First-principles data

When the 99Ru Mössbauer resonance in GdURu2 (space group P4/mmm, No. 123) is calculated with r2SCAN, the isomer shift against Ru metal (Ru) is -0.03 mm/s, the quadrupole coupling (Ru) is 0.07 mm/s, the field gradient Vzz (Ru) is 0.90 ×10²¹ V/m² and the field gradient's asymmetry (Ru) is 0.00. We ran r2SCAN on the 99Ru Mössbauer resonance in Ra2RuF8 (space group C2/m, No. 12) and found that its isomer shift against Ru metal (Ru) is -0.34 mm/s, its quadrupole coupling (Ru) is 1.30 mm/s, its field gradient Vzz (Ru) is 16.8 ×10²¹ V/m² and its field gradient's asymmetry (Ru) is 0.03. When the 99Ru Mössbauer resonance in RuPd2Pt2 (space group R-3m, No. 166) is calculated with r2SCAN, the isomer shift against Ru metal (Ru) is -0.22 mm/s, the quadrupole coupling (Ru) is 0.18 mm/s, the field gradient Vzz (Ru) is 2.35 ×10²¹ V/m² and the field gradient's asymmetry (Ru) is 0.00. When the 99Ru Mössbauer spectrum of Mg8RuAg2 (space group C2/m) is calculated with r2SCAN, the isomer shift against Ru metal (Ru) is -0.41 mm/s, the quadrupole coupling (Ru) is -0.17 mm/s, the field gradient Vzz (Ru) is -2.19 ×10²¹ V/m² and the field gradient's asymmetry (Ru) is 0.57.